Calculated properties

film of 4H SiC (10-10) on SrCaSn (100) [Pnma], coincidence cell 2 | r2SCAN+rVV10 | work per unit area to separate the interface into two free surfaces: 1.71 J/m² | shortest interatomic distance across the interface: 2.45 Å | interface dipole potential: 2.57 eV